Simulation summary

With transition-state theory on rev-vdW-DF2//r2SCAN+rVV10, we obtain for the reaction O-H* + Hf(NMe2)4 → O-Hf(NMe2)3* + HNMe2 (Hf(NMe2)4 = tetrakis(dimethylamido)hafnium) at a full inhibitor layer of aniline (bound by aniline + OH* → C6H6N* + H2O; 2.7 per nm²), less one molecule per cell, on amorphous TiO<sub>2</sub> with 4.1 OH per 100 Å² of surface (1.46 nm² cell, gas at 10 Pa) (remark: not checked against measurements; from a constrained structure, not a true saddle; one patch of a glass that a learned potential made; with estimated vibrations) an Arrhenius activation energy at 250 °C, relative to the adsorbed state of 0.64 eV, a lg(k/s⁻¹) for the reaction starting from the adsorbed state, 250 °C of 7.0, a log10(k_−1/s⁻¹) for the reverse step at 250 °C of 0.3 and a log10 of the reactive sticking coefficient at 250 °C of 0.0. With transition-state theory on optB88-vdW//r2SCAN+rVV10, we obtain for the reaction Ru(C6H6)(chd) → C12H13Ru* + H* (by C-H scission; Ru(C6H6)(chd) = (benzene)(1,3-cyclohexadiene)ruthenium) on clean (111) surface of platinum (1.07 nm² cell, gas at 10 Pa) (remark: r2SCAN+rVV10 missed its lab check on sticking probabilities; a lower, reacted state exists; its electronic state is in doubt; the saddle may be that of another motion) an Arrhenius activation energy at 250 °C, relative to the adsorbed state of 0.50 eV, a lg(k/s⁻¹) for the reaction starting from the adsorbed state, 250 °C of 7.8, a log10(k_−1/s⁻¹) for the reverse step at 250 °C of -1.4 and a log10 of the reactive sticking coefficient at 250 °C of 0.0. With transition-state theory on optB88-vdW//r2SCAN+rVV10, we obtain for the reaction Mo(PhEt)2 → C16H19Mo* + H* (by C-H scission; Mo(PhEt)2 = bis(ethylbenzene)molybdenum) at a full inhibitor layer of 3-hexyne (bound by hexyne → C6H9* + ½ H2; 3.4 per nm²) on clean (110) surface of tungsten (1.48 nm² cell, gas at 10 Pa) (remark: not checked against measurements; with estimated vibrations) an Arrhenius activation energy at 250 °C, relative to the adsorbed state of 1.80 eV, a lg(k/s⁻¹) for the reaction starting from the adsorbed state, 250 °C of -5.7 and a log10(k_−1/s⁻¹) for the reverse step at 250 °C of 8.2. With transition-state theory on r2SCAN+rVV10, we obtain for the reaction O-H* + Hf(NMe2)4 → O-Hf(NMe2)3* + HNMe2 (Hf(NMe2)4 = tetrakis(dimethylamido)hafnium) at a full inhibitor layer of acetylacetone (enol) (bound by Hacac + OH* → C5H7O2* + H2O; 3.6 per nm²), less one molecule per cell, on amorphous Al<sub>2</sub>O<sub>3</sub> with 7.2 OH per 100 Å² of surface (1.11 nm² cell, gas at 10 Pa) (remark: not checked against measurements; an unconfirmed saddle; one patch of a glass that a learned potential made; the slab has a lower form; with estimated vibrations) an Arrhenius activation energy at 250 °C, relative to the adsorbed state of 1.25 eV, a log10 of the prefactor of the reaction from the adsorbed state in s⁻¹ at 250 °C of 7.6, a lg(k/s⁻¹) for the reaction starting from the adsorbed state, 250 °C of -4.5, a log10(k_−1/s⁻¹) for the reverse step at 250 °C of 10.4 and a log10 of the reactive sticking coefficient at 250 °C of -17.0. Calculations on the reaction O-H* + Ru(EtCp)2 → O-Ru(EtCp)* + EtCpH (Ru(EtCp)2 = bis(ethylcyclopentadienyl)ruthenium) on amorphous HfO2 with 6.7 OH per nm² (1.19 nm² cell, gas at 10 Pa) with transition-state theory on ωB97M-V//r2SCAN+rVV10 (remark: r2SCAN+rVV10 missed its lab check on sticking probabilities; crowded by its periodic images; one patch of a glass that a learned potential made) yield an Arrhenius activation energy at 250 °C, relative to the adsorbed state of 2.38 eV and a lg(k/s⁻¹) for the reaction starting from the adsorbed state, 250 °C of -11.1. With transition-state theory on rev-vdW-DF2//r2SCAN+rVV10, we obtain for the reaction [C5H7O2]* + Mo(MeCp)(CO)2(NO) → [C5H7O2]Mo(MeCp)(CO)(NO)* + CO (Mo(MeCp)(CO)2(NO) = dicarbonyl(methylcyclopentadienyl)(nitrosyl)molybdenum) at a full inhibitor layer of acetylacetone (enol) (bound by Hacac + NH2* → C5H7O2* + NH3; 3.4 per nm²), less one molecule per cell, on amorphous Si<sub>3</sub>N<sub>4</sub> with 4.3×10¹⁴ cm⁻² NH<sub>2</sub> and 4.3×10¹⁴ cm⁻² NH (1.16 nm² cell, gas at 10 Pa) (remark: not checked against measurements; an unconfirmed saddle; its edge-sharing tetrahedra may be unusually reactive; one patch of a glass that a learned potential made; the slab has a lower form; with estimated vibrations) an Arrhenius activation energy at 250 °C, relative to the adsorbed state of 1.64 eV, a lg(k/s⁻¹) for the reaction starting from the adsorbed state, 250 °C of -2.7, a log10(k_−1/s⁻¹) for the reverse step at 250 °C of 5.8 and a log10 of the reactive sticking coefficient at 250 °C of -14.7. With transition-state theory on r2SCAN+rVV10, we obtain for the reaction Hf(OtBu)4 → C16H35HfO4* + H* (by C-H scission; Hf(OtBu)4 = tetrakis(tert-butoxo)hafnium) at a full inhibitor layer of bis(dimethylamino)dimethylsilane (bound by SiMe2(NMe2)2 → SiC6H17N2* + ½ H2; 1.9 per nm²), less one molecule per cell, on clean (0001) surface of ruthenium (1.57 nm² cell, gas at 10 Pa) (remark: not checked against measurements; with estimated vibrations) an Arrhenius activation energy at 250 °C, relative to the adsorbed state of 0.52 eV, a log10 of the prefactor of the reaction from the adsorbed state in s⁻¹ at 250 °C of 11.4, a lg(k/s⁻¹) for the reaction starting from the adsorbed state, 250 °C of 6.3, a log10(k_−1/s⁻¹) for the reverse step at 250 °C of 5.1 and a log10 of the reactive sticking coefficient at 250 °C of -1.8. Calculations on the reaction BuNH2 → C4H10N* + H* (by C-H scission; BuNH2 = butylamine) on bare Mo(110) (1.12 nm² cell, gas at 10 Pa) with transition-state theory on optB88-vdW//r2SCAN+rVV10 (remark: r2SCAN+rVV10 missed its lab check on sticking probabilities) yield an Arrhenius activation energy at 250 °C, relative to the adsorbed state of 0.55 eV, a lg(k/s⁻¹) for the reaction starting from the adsorbed state, 250 °C of 7.1, a log10(k_−1/s⁻¹) for the reverse step at 250 °C of 4.5 and a log10 of the reactive sticking coefficient at 250 °C of 0.0.